Task: estimate the DFT (r2SCAN) result for the (11-20) S4V3 surface (space group P6_3/m) (outermost layer half a layer of S, subsurface V).
Answer: scalar surface stress ½ Tr f (positive if tensile) 1.4 N/m

Q: What does DFT (r2SCAN) give for the (110) surface of MnRuO4 (space group I41md) (ending in 2 O over MnRu)?
A: The scalar surface stress ½ Tr f (positive if tensile) is 1.0 N/m.